| Formula | Symmetry | Case | Method | Calculated band gap [eV] |
|---|---|---|---|---|
| ScAg$_5$As | P4/mmm | in the ScPd$_5$As lattice | r²SCAN+rVV10 | 0.00 |
| TaW2S2Se4 | P3m1 | - | HSE06+D3(BJ) | 0.00 |
| tetrafluorogermane | I$\bar{4}$3m | pressure: 1 GPa | HSE06+D3 | 8.02 |
| MoAu$_7$ | P$\bar{6}$m2 | - | hybrid DFT (HSE06) | 0.00 |